Simulation summary

Calculations on MgAs2O6 (No. 162) with SCAN+rVV10 yield a CBM effective mass of 0.38 m_e.

Calculations on an isolated sheet of ordered MoSe0.5Te1.5 with PBEsol (remark: doubtful) yield a WF of 4.40 eV.

Calculations on the (101) face of Zr2Sn (No. 140) (d_slab = 8.7 Å) with optB88-vdW yield a WF of 3.41 eV.

Calculations on vanadium on the Mo site in MoPO4 (No. 63) (1/8 substitution) with r2SCAN (remark: not the ground state) yield a lattice constant a of 5.249 Å, a unit-cell edge length b of 8.021 Å, a c of 6.637 Å, an average bond length at the dopant site (6 nearest neighbors) of 2.059 Å and a relative variation of the volume per atom of -1.043 %.

Calculations on ordered Rb0.5K0.5Na0.5Li0.5Te (No. 25) with r2SCAN yield a cell volume per atom of 34.0 Å³ per atom.

With MS-B86bl, we obtain for the (010) surface of Na4TlI5 (Immm) (9.9 Å film) a computed bandgap energy of 3.52 eV.

Calculations on TiGe2 (No. 180) with GAM yield an electronic DOS in a window of about ±0.2 eV centered on the Fermi energy of 0.451 states/eV per atom.

With vdW-DF3-opt2, we obtain for the (11-20) face of ordered Ga0.2Al0.8As0.2Sb0.8 (No. 160) (d_slab = 6.4 Å) an IP of 5.13 eV.

Calculations on the (11-20) face of ZrHgS2 (No. 166) (d_slab = 3.6 Å) with PBEsol (remark: doubtful: the gap is so narrow that the bands may be crossed or inverted) yield a computed minimum direct band gap of 0.064 eV.

Calculations on Ag3PO4 (R3c) with HSE06 (remark: doubtful) yield a formation energy of -1.21 eV atom⁻¹. Experiment gives Ag3PO4 (cubic, P-43n) a formation enthalpy of -990 kJ/mol (298 K).

Calculations on Au substituting for Mg in MgHfN2 (I41/amd) (1 in 8) with HSE06 (remark: doubtful) yield a total magnetic moment per cell of 0.500 Bohr magnetons and a highest spin moment of any atom of 0.189 Bohr magnetons.

With HSE06, we obtain for the (110) surface of YRhPdZn (F-43m) (9.1 Å film) (remark: doubtful) an electronic DOS in a window of about ±0.2 eV centered on the Fermi energy of 0.385 states/eV per atom.

With PBEsol, we obtain for the (110) face of FeCo2Pt (No. 99) (d_slab = 5.6 Å) a γ_surf of 2.66 J/m².

With r²SCAN+D3(BJ), we obtain for a neutral Te antisite on the Se site (TeSe) (site 1 of 4) in ordered Ga0.5Al0.5Te0.5Se0.5 (No. 156) (48-site supercell) an average outward displacement of the defect's nearest neighbors of 0.112 Å and a max. displacement of host atoms of 0.114 Å.

Calculations on the (110) face of In8Sn (No. 139) (d_slab = 20.4 Å) with PBEsol yield a γ_surf of 0.49 J/m².

With vdW-DF-cx, we obtain for the (0001) face of Au3Cu3Ga (No. 176) (d_slab = 11.2 Å) a WF of 5.00 eV.

Calculations on Zn on the Cd site (ZnCd) in CdInSbSe (No. 160) (1/7 substitution) with HSE06 yield a computed maximum gap around the Fermi energy of 0.377 eV and a computed E_LUMO − E_HOMO of 0.377 eV.

Calculations on the neutral Al vacancy (VAl) (next to 4 P) in Al8NP7 (No. 115) (64-site supercell) with MVS yield a computed maximum gap around the Fermi energy of 1.051 eV and a computed E_LUMO − E_HOMO of 0.000 eV.

Calculations on the (100) face of Mg3IrCu (No. 63) (d_slab = 6.7 Å) with r2SCAN (remark: doubtful: the cell's symmetry or starting geometry may have kept it from a lower structure) yield a mean nearest-neighbor separation of 2.592 Å, a slab thickness between the outermost nuclei of 4.992 Å and a smallest interatomic separation of 2.474 Å.

Calculations on the (10-11) face of Ca3Sn (No. 194) (d_slab = 8.2 Å) with r2SCAN yield an electronic DOS in a window of about ±0.2 eV centered on the Fermi energy of 0.908 states/eV per atom.

Calculations on the (100) face of InMnF3 (No. 40) (d_slab = 4.1 Å) with r2SCAN (remark: not the ground state) yield an electron affinity of 2.66 eV.

With PBEsol, we obtain for neutral H at an interstitial site (H(i)) in BaMg4In8 (No. 12) (26-atom supercell, referenced to the pure elements) a ΔE_f of 0.21 eV.

With BEEF-vdW, we obtain for B on the Ge site (BGe) (site 1 of 2) in ordered Zr0.5Ti0.5GeO4 (No. 35) (1/4 substitution) a computed maximum gap around the Fermi energy of 2.211 eV and a computed E_LUMO − E_HOMO of 0.000 eV.

With PET-MAD-S 1.6 (machine-learned potential), we obtain for SrPdAuSi2 (No. 119) a cell volume per atom of 19.1 Å³ per atom.

Calculations on the (11-20) face of Ti3AgS6 (No. 148) (d_slab = 5.8 Å) with LDA (remark: doubtful: it includes the strain energy of another functional's geometry) yield a γ_surf of 0.77 J/m².

Calculations on the (10-11) surface of Co4Cu (R-3m) (6.4 Å film) with r2SCAN yield a WF of 4.45 eV.

With WC, we obtain for Ru7Ni3 (P-6m2) a formation energy of 0.07 eV atom⁻¹.

With LDA, we obtain for Ni2InSn3 (No. 224) a formation energy of -0.13 eV atom⁻¹.

Calculations on the (100) face of Cs2PbBr4 (No. 12) (d_slab = 12.5 Å) with TASK yield a computed minimum direct band gap of 4.727 eV.

With rVV10, we obtain for Re on the Ga site (ReGa) (site 2 of 2) in γ-GaSe (No. 160) (12.5% Re doping) (remark: doubtful: the moment doesn't fit the electron count, so bands are partly filled on this k-mesh) a computed E_LUMO − E_HOMO of 0.000 eV.

With PBEsol, we obtain for Cr2Ru4BeSn (No. 123) an electronic DOS in a window of about ±0.4 eV centered on the Fermi energy of 0.804 states/eV per atom, a spin polarisation of the electronic states near the Fermi level of 61.70 %, a highest spin moment of any atom of 1.930 Bohr magnetons, a spin-orbit-induced magnetic anisotropy energy (positive for an easy axis) of -0.014 meV/atom, a magnetocrystalline anisotropy energy density (positive for an easy axis) of -0.177 MJ/m³ and an element-resolved orbital moment for the most magnetic element of 0.004 Bohr magnetons.

With r2SCAN, we obtain for the (11-20) face of ZnAlAsS (No. 160) (d_slab = 7.8 Å) an electron affinity of 3.55 eV.